DFT results

1. LaNi$_{2}$Si [R-3m, rhombohedral]: PBEsol formation energy -0.67 eV/atom
2. SnGeS$_{2}$Se$_{2}$ [Pm, monoclinic], two-dimensional (2D) nanosheet, 2 monolayers: HSE06@PBE (remark: doubtful) electron affinity 5.80 eV
3. Mo4S5Se3 [P3m1], neutral Mo vacancy (site 2 of 4), 36-atom cell: LDA (remark: doubtful) net spin moment of the cell 0.224 μB, largest spin moment on one atom 0.037 μB
4. Hf$_{2}$TiNb$_{3}$N$_{6}$ [P3m1, trigonal], O substituting for N (site 3 of 6), 16.7% O substitution: PBE lattice constant a 3.028 Å, lattice constant c 16.64 Å, mean distance from the doped site to its 6 nearest neighbours 2.308 Å, change in volume per atom 1.049 %
5. Fe$_{3}$CoNi$_{3}$ [Imm2, orthorhombic], (100) slab, thickness t = 6.2 Å: PBEsol work function 4.41 eV
6. MgZn$_{3}$S$_{2}$Se$_{2}$ [P3m1, trigonal], (11-20) slab, thickness t = 9.8 Å: LDA (remark: doubtful: it includes the strain energy of another functional's geometry) surface energy 0.47 J/m2
7. Rb$_{2}$KVF$_{6}$ [Fm-3m, cubic]: PW91 largest spin moment on one atom 1.836 μB
8. CrCl$_{3}$, two-dimensional (2D) nanosheet: HSE06 calculated band gap 3.88 eV
9. GeAsSe, neutral vacancy on the Ge sublattice (site 2 of 2) in a sheet, calculated in a cell of 24 atoms: HSE06@PBE electron affinity 4.14 eV
10. RbLuOS [R3m]: PBE shear modulus (Hill average) 33.76 GPa, Young's modulus (Hill average) 84.71 GPa, elastic constant C11 119.0 GPa, elastic constant C12 39.96 GPa, elastic constant C13 23.13 GPa
11. InGa$_{2}$AsSb$_{2}$ [P3m1, trigonal], (11-20) slab, thickness t = 8.6 Å: PBEsol surface energy 0.53 J/m2
12. ordered GaSe$_{0.5}$S$_{0.5}$, two-dimensional (2D) nanosheet: MS2 (remark: doubtful) electron affinity 3.74 eV
13. InAlO$_{3}$ [R3c, rhombohedral], (11-20) slab, thickness t = 10.3 Å: PBEsol electron affinity 4.80 eV
14. α-Bi$_{2}$Se$_{3}$: HSE06@PBE calculated band gap 0.52 eV [measured: band gap 0.3 eV (298 K)]
15. orthorhombic Cd3SSeTe [Imm2]: PET-OMAD-S (machine-learned potential) bulk modulus 49 GPa
16. InGaAl4N6 [Cm]: r²SCAN lattice constant a 16.64 Å, lattice constant b 3.180 Å, lattice constant c 5.146 Å